Crystal, Symmetry, experiment, Theory, ΔH_f [eV atom⁻¹]
Tl₃Cu₃Ta₂S₈, "C2, No. 5", -, r2SCAN, -0.79
La7YAg8O16, R-3m, -, B3LYP, -2.48
ZrGeO4, I41/a, -, r2SCAN, -2.80
CuZn3InS5, C2221, -, r2SCAN+rVV10, -0.83
GeTaTe6, C2/m, -, r2SCAN+rVV10, -0.19
Sr₃LaV₃O₁₀, "P4/mmm, No. 123", -, r2SCAN, -3.11
Sc₂SbS, "Pnma, No. 62", -, r2SCAN, -1.63
Cr₃C, "Pnma, No. 62", -, r2SCAN, 0.11
chalcopyrite MgGeP₂, -, -, HSEsol, -0.37
InAl₃Te₄, "P6₃mc, No. 186", -, r2SCAN+rVV10, -0.43
Cu₂O, "Pn3̄m, No. 224", formation enthalpy -168.6 kJ/mol (cubic), HSE06, -0.49
SrGa2B2O7, Cmcm, -, r2SCAN, -2.57
Mg₈Sn₇CAs₁₆, "I4̄, No. 82", -, HSEsol, -0.26
Ba₃FeNb₂O₉, "P3̄m1, No. 164", -, r2SCAN, -2.98
Ca₃Pd₂Pb₂, "Pbcm, No. 57", -, r2SCAN, -0.73
stillwellite-type BaBAsO₅, -, -, r2SCAN, -2.38
Ca₃InSn₃, "Imm2, No. 44", -, r2SCAN+rVV10, -0.61
Sc₇CrB₁₆, "P6/mmm, No. 191", -, r2SCAN, -0.85
LaPd2As2, I4/mmm, -, r2SCAN, -0.99
Ta2NbAu2, I4/mmm, -, r2SCAN, -0.18
Mg₂ZnSe₂S, "Cmc2₁, No. 36", -, HSE06+D3, -1.26
Ta6NbW3, P4/mmm, -, r2SCAN, -0.06
RuIr₅, "Cmmm, No. 65", -, r2SCAN, -0.04
Pb, Fm-3m, -, r2SCAN, 0.00